DFT results

## *RuH(PF2)2 → *Ru(PF2)2 + *H over Ru(0001)
r²SCAN+rVV10//rev-vdW-DF2 results
remark: this method puts whole depositions too far uphill
reaction energy at infinite separation of the adsorbed species: -0.22 eV